First-principles data

With r2SCAN+rVV10, we obtain for tetragonal NpCs$_2$I$_2$Br$_4$ (space group #139) a Np atomic magnetic moment μ(Np) of 2.99 μ_B and an I atomic magnetic moment μ(I) of -0.04 μ_B.

Calculations on Tl2Ag2MnO6 (space group C2/m) with DFT (r2SCAN) yield a formation energy from the elements of -0.89 eV/atom.

Calculations on Ag6PdF8 (space group P-31m) with DFT (r2SCAN) yield an electron effective mass of 0.45 m0.

Calculations on monoclinic UThNa$_2$N$_4$ (space group #10) with r2SCAN shifted to the HSE06 gap + SOC yield a refractive index (589 nm, nearly ⊥ bc plane) of 2.31, an index of refraction along b at a wavelength of 589 nm of 2.92 and a refractive index at 589 nm at 4° to the c axis of 2.95.